* InN(10$\bar{1}$0) clean surface, neutral S atom on N's site, 1.61 nm² surface cell: HSE06-D3(BJ)//r2SCAN+rVV10 (remark: r2SCAN+rVV10 missed its lab check; its electronic state is in doubt; may include the trapping of the dopant's carrier) segregation energy from the 6th layer to the outermost layer, negative when segregation is favoured -1.52 eV, 6th-to-2nd-layer segregation energy, negative when segregation is favoured 0.15 eV, segregation energy from the sixth atomic layer to the third atomic layer, negative if favourable -0.48 eV, layer-6-to-layer-4 segregation energy, negative values favour segregation 0.03 eV
* AlAs(110) clean surface, neutral Be atom on Al's site, 1.36 nm² surface cell: HSE06-D3(BJ)//r2SCAN+rVV10 (remark: r2SCAN+rVV10 missed its lab check; its electronic state is in doubt; may include the trapping of the dopant's carrier) segregation energy from the 6th layer to the outermost layer, negative when segregation is favoured -0.62 eV, 6th-to-2nd-layer segregation energy, negative when segregation is favoured -0.38 eV, segregation energy from the sixth atomic layer to the third atomic layer, negative if favourable -0.07 eV, layer-6-to-layer-4 segregation energy, negative values favour segregation -0.03 eV